Computed values

formula  symmetry  functional  E<sub>form</sub> [eV/atom]
Br<sub>6</sub>PbTi  R3  PET-OMat-S+D3(BJ) (machine-learned potential)  -1.3